DFT results

Calculations on the band of the Ga-O stretch of OH bonded to Ga (4 modes per cell) at the reacting site before the step O-H* + SiMe3(NMe2) → O-SiMe3* + HNMe2 on GaAs(110) surface with each top-layer Ga capped by one OH and each top-layer As by one H (1.4 nm² cell) with r2SCAN+rVV10 (remark: not checked against measurements) yield an infrared intensity per cell for polarization perpendicular to the surface of 66 km/mol.